Calculated properties

CrRh6Au (P4/mmm, No. 123)
functional: DFT-r2SCAN
transverse speed of sound in a polycrystal: 3.096 km/s
elastic Debye temperature: 425.5 K

ordered GaSe0.625S0.375 (P3m1, No. 156), +2% biaxial strain in the (0001) plane
functional: PBEsol+D3(BJ)
energy relative to the unstrained cell: 6.381 meV/atom
mean in-plane stress, positive in tension: 2.368 GPa

V5CdC2 (Immm, No. 71)
functional: PET-OMat-S (machine-learned potential)
remark: without LO-TO splitting
highest zone-center phonon frequency: 641 cm-1

ordered Ta0.5Nb1.5AsBi (Cm, No. 8)
functional: DFT-r2SCAN
volume: 20.2 Å³/atom

Ba4Ta2O9 (P63/m), -2.4% uniaxial strain along [1-100]
functional: DFT-r2SCAN
energy relative to the unstrained cell: 3.099 meV/atom
uniaxial stress, positive in tension: -2.377 GPa

Nb6FeSb2 (P-62m), on the lattice of Nb6FeBi2
functional: DFT-PBEsol
density of states within about 0.2 eV of the Fermi level: 0.737 states/eV per atom

Nb2MoNi (Fm-3m, No. 225)
functional: DFT-r2SCAN
Poisson's ratio (Hill average): 0.366
longitudinal speed of sound in a polycrystal: 5.666 km/s
transverse speed of sound in a polycrystal: 2.605 km/s
elastic Debye temperature: 349.5 K

Co4Pd5In (P4/mmm, No. 123)
functional: DFT-HSE06
remark: doubtful: the cell isn't fully relaxed
density of states within about 0.2 eV of the Fermi level: 0.325 states/eV per atom
spin polarisation near the Fermi level: -38.42 %
largest spin moment on one atom: 2.480 μB